When EtSH/Ni(111) (clean surface) (undissociated, 1.20 molecules/nm²) is calculated with vdW-DF2 (remark: the same calculation in r2SCAN+rVV10 missed its lab check; at best metastable, as a reacted form is lower in r2SCAN+rVV10), the E$_{slab}$+ads − E$_{slab}$ − E$_{ads}$,free is -0.75 eV.
When a short-circuited thin-film capacitor of (001)-oriented P4mm PbZr$_{0.5}$Ti$_{0.5}$O$_3$ contacted by the VO$_2$ planes of two SrVO$_3$(001) electrodes (17 cation planes thick, ending in PbO, ordered alloy, cubic perovskite SrVO3 strained to fit the film, abrupt single-domain model, planes counted from the interface that the polarization points away from) is calculated with r²SCAN+rVV10 (remark: not checked against measurements), the g(E$_F$) for cation layer 7 is 5.9e-07 per eV per cation, the g(E$_F$) for cation layer 8 is 2.2e-07 per eV per cation, the g(E$_F$) for cation layer 9 is 2.2e-07 per eV per cation, the g(E$_F$) for cation layer 10 is 3.4e-06 per eV per cation, the g(E$_F$) for cation layer 11 is 3e-06 per eV per cation and the g(E$_F$) for cation layer 12 is 6.9e-05 per eV per cation.
When gaseous ZrCl2(NEtMe)⁻ (singlet, anion of: dichloro(ethylmethylamido)zirconium) is calculated with PBE0-D3(BJ)//ωB97X-D3(BJ), the singlet–triplet electronic energy gap (E$_T$ − E$_S$) is 0.03 eV.
We ran RPBE on r²SCAN+rVV10 geometries on Ta single atom + V_Se(top) in free-standing 1T-HfSe$_2$ monolayer (remark: the same calculation in r2SCAN+rVV10 missed its lab check; may not be converged) and found that its transition-state energy for penetration relative to the free atom is -3.10 eV and its transition-state energy of through-layer migration, adatom on the pristine layer as reference is 1.29 eV.
When wurtzite-structure AlN containing 8.33 at.% calcium and 8.33 at.% tin relative to total cations (fully relaxed Al$_{40}$Ca$_4$Sn$_4$N$_{48}$ supercell, one special quasi-random structure) is calculated with r²SCAN+rVV10, the Al effective coordination number is 3.9, the average bond length of Al is 1.900 Å, the Ca effective coordination number is 4.0, the average bond length of Ca is 2.240 Å, the Sn effective coordination number is 4.1 and the average bond length of Sn is 2.059 Å.
When an H atom (neighbours Ga at 1.59 Å (which has 3 O), Ga at 1.93 Å (4 O); nearest O at 2.26 and 2.42 Å) at an O vacancy holding one H (charge -1; as H on metal; the missing O was bonded to 3 Ga; nearest metals Ga at 1.3 Å, Ga at 1.8 Å, Ga at 2.5 Å, Ga at 3.0 Å and Ga at 3.1 Å) in amorphous Ga$_2$O$_3$ is calculated with HSE06 on r²SCAN geometries (remark: such values missed their lab check, which had only other elements; a learned potential made the glass; metals trap two of the electrons, and in HSE06 such forms are almost never as stable as charge +1), the ²H quadrupole coupling constant C_Q is 0.073 MHz and the EFG asymmetry parameter η is 0.30.
We ran PBE0-D3(BJ)/SMD//B3LYP-D4 on H$_3$PO$_4$ + Si(OH)$_2$(OSiH$_3$)(CH$_2$SiH$_3$) = Si(OH)$_2$(CH$_2$SiH$_3$)(OP(O)(OH)$_2$) + SiH$_3$(OH) (aqueous, forward reaction) (undissociated species, c = 1 mol/L, pure H2O as implicit solvent only) (remark: checked against only a few measurements) and found that its ΔG at 25 °C is 6.8 kJ/mol.
We ran r2SCAN on substitutional Pb in Al (Fm-3m, no. 225) and found that its relaxation volume V$_{rel}$ calculated with a supercell of 216 lattice sites is 17.7 Å³ and its nearest defect atom–Al distance is 2.95 Å.
We ran r²SCAN+rVV10 on one Mo atom on free-standing graphene with a 555-777 divacancy (at the top of the penetration barrier) (remark: the saddle is unconfirmed) and found that its vertical distance from the sheet midplane is 0.29 Å, its QTAIM charge of Mo is 1.49 e, its minimum Mo–C separation is 1.88 Å and its E$_{def}$(sheet) is 9.55 eV.
We ran LDA on a bilayer of H-MoSTe (Te-Mo-S from the bottom) on MoSe2 in AbA AcA stacking (atomic planes listed from the bottom, A/B/C for anions, layers strained to share one in-plane unit cell) (remark: not checked against measurements) and found that its stacking energy relative to AbA BaB is 84.70 meV per unit cell, its distance from the top atomic plane of the lower layer to the bottom atomic plane of the upper layer is 3.923 Å and its electrostatic potential difference (vacuum above minus vacuum below) is -1327.4 mV.
We ran transition-state theory on PBEsol with r²SCAN+rVV10's prefactor on a single adatom of Cu on Ta(110) with one quarter of its top-layer sites taken by Ag (remark: not checked against measurements; the added element's arrangement is assumed) and found that its single-path hopping rate in the most favorable direction at 25 °C is 150 s⁻¹, its single-path hopping rate in the most favorable direction at 100 °C is 16000 s⁻¹, its single-path hopping rate in the most favorable direction at 250 °C is 3.3e+06 s⁻¹ and its single-path hopping rate in the most favorable direction at 400 °C is 6.3e+07 s⁻¹.
We ran scalar-relativistic LDA on an isolated neutral Cl–Cu atom pair (lowest electronic state found, head-on collision, vs. center-of-mass energy) (remark: not checked against measurements) and found that its turning-point distance for a collision energy of 1000 eV is 0.4898 Å and its turning-point distance for a collision energy of 3000 eV is 0.3271 Å.
We ran rev-vdW-DF2//r²SCAN+rVV10 on the reaction MoCl5 → MoCl4* + Cl* at a full inhibitor layer of CF3COOH (bound by CF3COOH → C2OF3* + O* + ½ H2; 3.9 per nm²) on pristine Mo(110) (simulation cell cross-section 1.54 nm²) (remark: not checked against measurements; from a constrained structure, not a true saddle; the inhibitors move aside, over an unknown barrier) and found that its apparent activation energy relative to the separated reactants is -0.31 eV.
When the reaction Zr(NMe2)4 → Zr(NMe2)3* + NMe2* (Zr(NMe2)4 = tetrakis(dimethylamido)zirconium) on OH-terminated amorphous Al$_2$O$_3$ (7.2 OH nm⁻²) (simulation cell cross-section 1.11 nm²) is calculated with optB88-vdW//r²SCAN+rVV10 (remark: r2SCAN+rVV10 missed its lab check on barriers; crowded by its periodic images; includes a surface proton's move; one patch of a glass that a learned potential made; other bonds change too; the saddle may be that of another motion; the slab has a lower form), the transition-state energy relative to the adsorbed state is 0.97 eV.
When MoCl5 adsorbed on a full inhibitor layer of butanethiol (bound by BuSH → C4H9S* + H*; 0.7 per nm²) on dried amorphous SiO2, with strained, exposed Si and 1.4 free OH per nm² (1.45 nm² cell) is calculated with transition-state theory on optB88-vdW//r²SCAN+rVV10 (remark: not checked against measurements; one patch of a glass that a learned potential made; the slab has a lower form; with estimated vibrations), the Arrhenius activation energy E$_a$,des for desorption of the intact molecule, T = 400 °C is 0.90 eV, the lg(k$_{des}$/s⁻¹), molecular desorption, T = 250 °C is 9.7, the lg(k$_{des}$/s⁻¹), molecular desorption, T = 400 °C is 11.7 and the lg(k$_{des}$/s⁻¹), molecular desorption, T = 550 °C is 12.9.
We ran r²SCAN+rVV10 on the reaction Hf(NMe2)4 → Hf(NMe2)3* + NMe2* (Hf(NMe2)4 = tetrakis(dimethylamido)hafnium) at a full inhibitor layer of butylphosphonic acid (bound by BuPO3H2 → PC4H10O3* + H*; 3.8 per nm²) on bare C54-phase TiSi$_2$(001) (simulation cell cross-section 1.57 nm²) (remark: not checked against measurements; other bonds change too; the slab has a lower form) and found that its reaction energy with the products still adsorbed, referenced to the separated reactants is -1.44 eV.
When the gas-phase dissociative electron attachment e⁻ + SbH2(NHMe) → SbH2 + NHMe⁻ is calculated with B2GP-PLYP-D3(BJ)//ωB97X-D3(BJ) (remark: not checked against measurements), the thermochemical threshold at 0 K is 1.94 eV.
We ran CCSD(T)//PBE0-D3(BJ) on the gas-phase reaction GaH2(NCO) → GaH2 + NCO (remark: not checked against measurements) and found that its BDE at 298 K is 447.6 kJ/mol.
We ran PBEsol ΔSCF on HSE06 geometries on a Si atom (bonded to 1 F at 1.58 Å and 3 O at 1.58 to 1.62 Å; bonded to the added F; 4.4 Å into the amorphous SiO2 from the interface) at an O vacancy with added F (charge 0; spin moment 1 μB; 3.8 Å into the amorphous SiO2 from the interface) in a stack of SiO$_2$ on the (001) surface of Si$_{0.75}$Ge$_{0.25}$ constrained in plane to the silicon lattice (remark: atoms' shifts narrowly missed their lab check; one small model of the interface; the alloy is an ordered stand-in; the frozen core made Si's shifts 12% too large in test molecules) and found that its Si 2p initial-state shift referenced to the same atom without the defect is 0.23 eV and its final-state term of ΔE$_B$(Si 2p) relative to the same atom in the defect-free model is 0.28 eV.
When the complex formed by Si-site Mg and a vacant C site in 4H-SiC (4H polytype, charge -1, spin 1/2, on the hexagonal site of C and the quasi-cubic site of Si, about Cs symmetry, nucleus: C with 4 Si at 1.87 to 1.90 Å, 4.88 Å from the atom with the most spin, mean of 2 alike) is calculated with r²SCAN on HSE06 geometries (remark: in a test radical the isotropic part was over 25% off the all-electron value), the ¹³C isotropic hyperfine parameter a$_{iso}$ is 24.4 MHz and the ¹³C anisotropic hyperfine parameter b (A∥ = a + 2b) is 2.78 MHz.
We ran PBE0-D3(BJ)//ωB97X-D3(BJ) on dissociative electron ionisation of an isolated OsI$_2$ molecule into OsI⁺, atomic iodine and 2 outgoing electrons (remark: not checked against measurements; includes a large, rough spin-orbit shift) and found that its thermochemical threshold at 0 K is 11.21 eV.
We ran r²SCAN-D4//PBE0-D3(BJ) on the gas-phase reaction MoCl5(NMe2) → MoCl5 + NMe2 (remark: not checked against measurements; the program warned about an electronic state) and found that its BDE at 298 K is 150.9 kJ/mol.
We ran CCSD(T)//ωB97X-D3(BJ) on the gas-phase ion-pair formation e⁻ + AlMe3(NHMe2) → AlMe2(NHMe2)⁺ + CH3⁻ + e⁻ (remark: not checked against measurements) and found that its thermochemical threshold at 0 K is 8.36 eV.
When a single interstitial Cu atom in a-Hf$_2$Si$_2$O$_5$N$_2$ (charge state 0, averaged over the lowest-energy site in each cell) is calculated with r2SCAN (remark: this method missed its lab check; a learned potential made the glass; charge or spin leaves the guest in some cells), the d$_{min}$(Cu–X), X = any neighbouring atom is 1.92 Å.
We ran r²SCAN+rVV10 on Te-doped polar orthorhombic ZrO$_2$ (Pca2₁) with Te on 12.5% of cation sites (unstressed, one Zr$_{28}$Te$_4$O$_{64}$ SQS, uniform polarization inversion, SA-type oxygen displacement across the cation planes, Pbcm structure on the path) and found that its mean anion travel with respect to the cation sublattice is 0.738 Å and its path-averaged effective charge of an anion is -2.16 e.
We ran ωB97M-V//PBE0-D3(BJ) on the gas-phase reaction Y(OMe)3 + H2O → Y(OH)(OMe)2 + MeOH (remark: not checked against measurements) and found that its ΔH$_{rxn}$ at 298 K is 3.9 kJ/mol, its ΔG$_r$ at 298 K and 1 bar is 3 kJ/mol, its ΔG$_r$ at 500 K and 1 bar is 0.0 kJ/mol and its ΔG$_r$ at 700 K and 1 bar is -3 kJ/mol.
When an O atom (bonded to 1 In and 2 Ga; 3.30 Å from the defect) at an O vacancy holding one H (charge -1; as H on metal; the missing O was bonded to 1 Ga and 2 Zn; nearest metals Zn at 1.3 Å, Zn at 1.6 Å, Ga at 1.7 Å, In at 3.1 Å and Zn at 3.5 Å) in InGaZnO$_4$ (amorphous, low density, 5.24 g/cm³) is calculated with HSE06 on r²SCAN geometries (remark: such values missed their lab check; a learned potential made the glass; metals trap two of the electrons, and in HSE06 such forms are almost never as stable as charge +1), the ¹⁷O QCC (C_Q) is 4.59 MHz.
We ran rev-vdW-DF2//r²SCAN+rVV10 on the reaction O-H* + Hf(NO3)4 → O-Hf(NO3)3* + HNO3 on amorphous Ta2O5 with 4.7 OH per nm² (1.27 nm² cell) (remark: r2SCAN+rVV10 missed its lab check on barriers; one patch of a glass that a learned potential made; the saddle may be that of another motion; the slab has a lower form) and found that its transition-state energy relative to the adsorbed state is 1.24 eV and its apparent activation energy relative to the separated reactants is -0.79 eV.
When (111) cleavage through a layer of substitutional Zn on Si sites in Si (Fd-3m, no. 227) (1 Zn per 4 primitive in-plane unit cells (planar density 1.95 × 10¹⁴ cm⁻²), electrically neutral cell, fracture plane between layers initially 2.36 Å apart) is calculated with PBEsol on rescaled r²SCAN geometries (remark: not checked against measurements; may depend on the slab's thickness; less certain, as the guest may lift the face's reconstruction), the change in relaxed cleavage energy per zinc atom (energy of segregation from the crystal to the cleaved surface, negative means embrittlement) is -1.54 eV, the relative change in relaxed work of separation with respect to the pure crystal is -17.0 % and the energy per unit cross-sectional area to cleave into two relaxed surfaces is 2.35 J m⁻².
When the reaction cyclo[CH(SiCl2)CHCHCHCH]* → cyclo[CH(SiCl)CHCHCHCH]* + Cl* on Si-terminated IrSi(011) (axes b < a < c) is calculated with harmonic transition-state theory on r²SCAN+rVV10//rev-vdW-DF2 (remark: the same calculation in rev-vdW-DF2 missed its lab check on barriers), the log₁₀ of the forward rate constant k$_f$ (s⁻¹) at 200 °C is 8.5, the log₁₀ of the forward rate constant k$_f$ (s⁻¹) at 300 °C is 9.3, the log₁₀ of the forward rate constant k$_f$ (s⁻¹) at 400 °C is 9.8 and the 300 °C reverse rate constant per site at unit coverages, log10(k/s⁻¹) is 8.0.
We ran r²SCAN+rVV10 on single W atom on freestanding monolayer 1H-MoSe$_2$ with a V_Mo defect (at the relaxed adatom position) and found that its QTAIM charge of W is 1.20 e, its W magnetic moment (Hirshfeld) is 0.00 μB, its total magnetization is 0 μB, its minimum W–Se separation is 2.53 Å and its minimum W–Mo separation is 3.31 Å.
We ran r2SCAN on an O atom (bonded to 3 In; 2.55 Å from the defect) at an O vacancy (charge +2; the missing O was bonded to 3 In; nearest metals In at 2.1 Å, In at 2.2 Å, In at 2.6 Å, In at 2.7 Å and Zn at 3.6 Å) in amorphous oxide with a metal composition of In:Ga:Zn = 3:1:2 (remark: such values missed their lab check; a learned potential made the glass) and found that its ¹⁷O QCC (C_Q) is 5.99 MHz and its EFG asymmetry parameter η is 0.15.